At the ωB97M-V//r2SCAN+rVV10 level, tetrakis(dimethylamido)hafnium adsorbed on a full inhibitor layer of imidazole (bound by imidazole + OH* → C3H3N2* + H2O; 3.3 per nm²), less one molecule per cell, on a-HfO2 with an OH site density of 6.7 sites/nm² (1.19 nm² cell) (remark: not checked against measurements; a better pose may have been missed; one patch of a glass that a learned potential made) shows a molecular adsorption energy (negative if bound) of -1.42 eV.
At the transition-state theory on optB88-vdW//r2SCAN+rVV10 level, the reaction Hf(NMe2)4 → Hf(NMe2)3* + NMe2* (Hf(NMe2)4 = tetrakis(dimethylamido)hafnium) at a full inhibitor layer of CF3C2H4SH (bound by CF3C2H4SH → C3H4SF3* + ½ H2; 5.7 per nm²), less one molecule per cell, on clean (0001) surface of ruthenium (1.57 nm² cell, gas at 10 Pa) (remark: not checked against measurements; a surface atom is drawn up, over an unknown barrier; from a constrained structure, not a true saddle; the final products' energy is unknown; the reference layer relaxed to a lower form; with estimated vibrations) shows a common logarithm of the net per-site reaction rate in s⁻¹ at 150 °C, competition from other reactions ignored of -70.9, a common logarithm of the net per-site reaction rate in s⁻¹ at 250 °C, competition from other reactions ignored of -58.7 and a common logarithm of the net per-site reaction rate in s⁻¹ at 350 °C, competition from other reactions ignored of -50.3.
At the r2SCAN+rVV10 level, the reaction Ru(tmm)(CO)3 → Ru(tmm)(CO)2* + CO (Ru(tmm)(CO)3 = tricarbonyl(trimethylenemethane)ruthenium) on TiN(111) fully covered by NH groups sitting where the next N atoms would be (0.93 nm² cell) (remark: this method missed its lab check on barriers) shows an activation barrier relative to the adsorbed state of 1.71 eV and a ΔE‡ relative to the separated reactants of 1.20 eV.
According to transition-state theory on r2SCAN+rVV10, the reaction [C6H5N]H* + Ru(EtCp)2 → [C6H5N]Ru(EtCp)* + EtCpH (Ru(EtCp)2 = bis(ethylcyclopentadienyl)ruthenium) at a full inhibitor layer of aniline (bound by aniline → C6H6N* + H*; 1.4 per nm²), less one molecule per cell, on dehydrated a-SiO2 (1.4 free OH nm⁻², strained and exposed Si) (1.45 nm² cell, gas at 10 Pa) (remark: not checked against measurements; crowded by its periodic images; one patch of a glass that a learned potential made; the slab has a lower form; with estimated vibrations) has a common logarithm of the net per-site reaction rate in s⁻¹ at 150 °C, competition from other reactions ignored of -25.5, a common logarithm of the net per-site reaction rate in s⁻¹ at 250 °C, competition from other reactions ignored of -21.2 and a common logarithm of the net per-site reaction rate in s⁻¹ at 350 °C, competition from other reactions ignored of -18.3.
At the r2SCAN+rVV10 level, MoF6 adsorbed on a full inhibitor layer of butanethiol (bound by BuSH → C4H9S* + ½ H2; 6.1 per nm²), less one molecule per cell, on clean (110) surface of tungsten (1.48 nm² cell) (remark: the inhibitors move aside, over an unknown barrier; the reference layer relaxed to a lower form) shows a d_min(Mo_molecule–W_surface) of 2.84 Å, a d_min(F_molecule–W_surface) of 2.05 Å, a height of the precursor's Mo relative to the undisturbed layer's topmost non-H atom of -4.5 Å and a net Bader charge of the adsorbed molecule of -2.17 e.